At the v2-sregTM level, MnFePt2Ni7 [Cm] shows an electronic DOS in a window of about ±0.4 eV centered on the Fermi energy of 1.016 states/eV per atom, a spin polarization around the Fermi energy of -49.36 % and a max. atomic spin moment ms of 3.416 Bohr magnetons.